First-principles data

Compound, System, Theory, Remark, Result
clean Al(111) surface after addition of 7.3 H/nm², "recoil ejection of AlH from the surface, kick along the outward normal to the group AlH as a whole, which has 2 Al-Al and 3 Al-H bonds to the surface and whose Al lies 1.58 Å below the highest atom, 0.83 nm² cell at 0 K, one trajectory after a recoil of 3.967 eV, the departing fragment being the kicked atoms with any ligands that hung on them, less any that have broken away", r2SCAN molecular dynamics, the fragment may still share charge with the slab where its flight was stopped, spin moment integrated in the departing fragment's atomic spheres at 10.15 fs 0.00 μ_B; spin moment integrated in the departing fragment's atomic spheres at 21.87 fs 0.00 μ_B; spin moment integrated in the departing fragment's atomic spheres at 37.5 fs 0.00 μ_B; spin moment integrated in the departing fragment's atomic spheres at 55.28 fs 0.00 μ_B; spin moment integrated in the departing fragment's atomic spheres at 72.87 fs 0.00 μ_B
"surface of amorphous HfO₂, initially bare, with 15.1 HF per nm² added", "recoil ejection of HfF3 from the surface, single trajectory, 14.88 eV kick to the whole HfF₃ group along the outward normal (3 Hf-F surface bonds, Hf 1.54 Å below the topmost atom), 1.19 nm² cell at 0 K, fragment taken as the kicked atoms with the ligands they carried, less any lost on the way", r2SCAN molecular dynamics, "may be off, as the trajectory didn't conserve energy well; a learned potential made the glass", spin moment integrated in the departing fragment's atomic spheres at 14.8 fs 0.00 μ_B; spin moment integrated in the departing fragment's atomic spheres at 31.3 fs 0.00 μ_B; spin moment integrated in the departing fragment's atomic spheres at 47.8 fs 0.00 μ_B; spin moment integrated in the departing fragment's atomic spheres at 67.3 fs 0.00 μ_B; spin moment integrated in the departing fragment's atomic spheres at 88.3 fs 0.00 μ_B; spin moment integrated in the departing fragment's atomic spheres at 110.8 fs 0.00 μ_B
amorphous InGaZnO₄ after 7.7 per nm² O-to-2 F replacements on the bare surface, "recoil ejection of InF from the surface, kick along the outward normal to the group InF as a whole with ligands that it shared with its neighbours, which has 2 In-O, 3 In-F and 1 F-Zn bonds to the surface and whose In lies 1.78 Å below the highest atom, 1.16 nm² cell at 0 K, one trajectory after a recoil of 9.486 eV, the departing fragment being the kicked atoms with any ligands that hung on them, less any that have broken away", r2SCAN molecular dynamics, "may be off, as the trajectory didn't conserve energy well; a learned potential made the glass", spin moment integrated in the departing fragment's atomic spheres at 157.57 fs 0.00 μ_B; spin moment integrated in the departing fragment's atomic spheres at 214.37 fs 0.00 μ_B; spin moment integrated in the departing fragment's atomic spheres at 289.99 fs 0.00 μ_B
hydroxylated monoclinic-ZrO₂(1̄11) slab with 4.5 nm⁻² bridging OH, "recoil ejection of Zr from the surface, kick along the outward normal to the Zr atom, which has 6 Zr-O bonds to the surface and lies 2.05 Å below the highest atom, 1.33 nm² cell at 0 K, one trajectory after a recoil of 23.0 eV, the departing fragment being the kicked atoms with any ligands that hung on them, less any that have broken away", r2SCAN molecular dynamics, "may be off, as the trajectory didn't conserve energy well", spin moment integrated in the departing fragment's atomic spheres at 7.85 fs 0.00 μ_B; spin moment integrated in the departing fragment's atomic spheres at 16.21 fs 0.00 μ_B; spin moment integrated in the departing fragment's atomic spheres at 23.68 fs 0.00 μ_B; spin moment integrated in the departing fragment's atomic spheres at 34.18 fs 0.00 μ_B; spin moment integrated in the departing fragment's atomic spheres at 47.68 fs 0.00 μ_B; spin moment integrated in the departing fragment's atomic spheres at 64.18 fs 0.00 μ_B
"initially bare Si(100), with buckled dimers (p(2×2)), then modified (added Br: 13.5 per nm²)", "recoil ejection of SiBr3 from the surface, kick along the outward normal to the group SiBr3 as a whole, which has 1 Si-Si bond to the surface and whose Si lies 2.04 Å below the highest atom, 1.18 nm² cell at 0 K, one trajectory after a recoil of 2.562 eV, the departing fragment being the kicked atoms with any ligands that hung on them, less any that have broken away", r2SCAN molecular dynamics, -, spin moment integrated in the departing fragment's atomic spheres at 739.12 fs 0.11 μ_B
reconstructed amorphous Al₂O₃ with OH, "recoil ejection of Al(OH) from the surface, single trajectory, 17.14 eV kick to the whole Al(OH) group along the outward normal (3 Al-O surface bonds, Al 1.63 Å below the topmost atom), 1.11 nm² cell at 0 K, fragment taken as the kicked atoms with the ligands they carried, less any lost on the way", r2SCAN molecular dynamics, a learned potential made the glass, spin moment integrated in the departing fragment's atomic spheres at 83.8 fs 0.21 μ_B
"wurtzite ZnO (101̄0) slab, initially bare and then modified by exchanging O for 2 F (4.5 per nm²)", "recoil ejection of ZnF from the surface, Zn at z_top − 0.88 Å (z_top = highest atom), ZnF kicked as one unit along the outward normal with its shared ligands, bonded to the surface via 1 Zn-O, 4 Zn-F and 1 F-Zn, A = 1.34 nm², T = 0 K, 7.219 eV recoil, single trajectory, fragment = kicked atoms + ligands that went with them − any that came off", r2SCAN molecular dynamics, "may be off, as the trajectory didn't conserve energy well", spin moment integrated in the departing fragment's atomic spheres at 129.2 fs 0.00 μ_B; spin moment integrated in the departing fragment's atomic spheres at 164.12 fs 0.00 μ_B; spin moment integrated in the departing fragment's atomic spheres at 199.18 fs 0.00 μ_B; spin moment integrated in the departing fragment's atomic spheres at 235.18 fs 0.00 μ_B